Calculated properties

Task: estimate the rev-vdW-DF2 result for the reaction RhCl(PF3)2* → RhCl(PF3)* + PF3* on Rh(111) precovered with 23.5 B per nm² (1.57 nm² cell) (remark: the layer has a lower arrangement that the search missed; the barrier may be far too high, as the path may not begin at the reactant's lowest pose; the surface itself rearranges; the search may have missed a lower arrangement of the layer).
Answer: Rh-P bond length in the transition state (breaking bond) 3.17 Å, TS imaginary mode frequency with a frozen slab (absolute value) 46 cm-1, transition-state net Bader charge of the adsorbate -0.68 e and ZPE difference between transition state and initial state -0.04 eV